DFT results

[HSE06 ΔSCF on r2SCAN+rVV10 geometries] bare monoclinic HfO2(001), N atom (bonded to N, and to O and Hf of the surface) of intact adsorbed N2O, coverage 0.95 per nm² (remark: not checked against measurements; the surface is metastable, as it has a lower form; less sure, as electrons probably drifted into a level that the hole pulls down): N 1s core-level shift (CLS) from N bonded to N in the free N2O molecule = -1.49 eV
[HSE06 ΔSCF on r2SCAN+rVV10 geometries] β-Si3N4 (0001) with surface densities of 6.0 nm⁻² for NH2 and 6.0 nm⁻² for NH, N atom (in Cl5H5HfN3Si2; bonded to H, Si and Hf) of the adsorbed product of the step Hf-N-H* + Si2Cl6 → Hf-N-Si(SiCl3)Cl2* + HCl (earlier: HfCl4 binds at N-H and loses Cl as HCl, then NH3 replaces the grafted group's Cl with NH2, releasing HCl (three times); SiCl3 = trichlorosilyl), coverage 0.67 × 10¹⁴ cm⁻² (remark: not checked against measurements; the product may have lower forms): N 1s CLS relative to N coordinated to 3 H in an isolated NH3 molecule = -5.33 eV